First-principles data

wurtzite ZnO in P63mc, As on O's site by HSE (remark: not checked against measurements) -> ZPL energy for hole capture by the -1 charge state 1.92 eV, lattice reorganization energy λ (h⁺ capture, initial q = -1) 0.59 eV, mean energy of the phonons coupled to hole capture by a centre of charge -1 51 meV, lower bound on the HR factor for hole capture at charge -1 11.5, classical hole capture barrier from the configuration coordinate diagram (initial charge -1) 0.74 eV, PL peak position for radiative hole capture by the -1 charge state 1.33 eV